PBEsol gives In4 La1 O12 Y3 (Pm, #6) a static relative permittivity of 30.9.
PET-OMAD-S (machine-learned potential) predicts that Al2 Au1 Zr1 (P4/mmm, #123) has a C$_{44}$ of 73.07 GPa, a Poisson's ratio ν$_{H}$ in the Hill approximation of 0.282, a polycrystalline P-wave velocity of 4.905 km s⁻¹, a shear sound speed (polycrystalline) of 2.702 km s⁻¹ and a Debye temperature from elastic constants of 347.8 K.
r²SCAN+rVV10 predicts that IrPdHf2 (Fm-3m) has an E$_{form}$ of -0.87 eV per atom.
BEEF-vdW gives Cu1 V3 (Pm-3n, #223) a DOS near E$_{F}$ (about ±0.2 eV) of 1.599 states/eV per atom, a spin polarization around the Fermi energy of 17.52 % and a maximum site-projected spin moment of 0.244 μB.
HSE06 predicts that Li2 O4 P1 Tl1 (I-42m, #121) (uniaxially strained by -1.5% along [100]) (remark: without LO-TO splitting) has a highest Γ-point phonon frequency of 1001 cm-1.
EAM (force field) predicts that Al1 Ni5 (Cmmm, #65) (remark: without LO-TO splitting) has a highest Γ-point phonon frequency of 338 cm-1.
PBEsol predicts that Ir1 La6 O12 (R-3, #148) (under uniaxial strain of +2.4% in the [0001] direction, other dimensions fixed) has a net magnetic moment μ of 0.16 Bohr magnetons per atom.
MS2 predicts that ordered Mg$_{0.5}$Hg$_{0.5}$O (R-3m, #166) has a theoretical direct band gap of 2.532 eV.